First-principles data

Cu5 Pd5 Y2 in #47 was studied in r2SCAN, where its mean Bader charge (Y) equals 1.84 e, its mean Bader charge (Pd) equals -0.63 e and its mean Bader charge (Cu) equals -0.11 e.
Ag4 Ga4 Mg1 in #12 was studied in r2SCAN, where its mean Bader charge (Mg) equals 1.58 e, its mean Bader charge (Ag) equals -0.39 e and its mean Bader charge (Ga) equals 0.00 e.